crystal & space group & functional & theoretical band gap [eV] \\
\hline
Lu2O2HF & R3m & PBE0-1/3 & 7.2 \\
inverse perovskite InLu$_{3}$N & - & DFT-PBEsol & 0.0 \\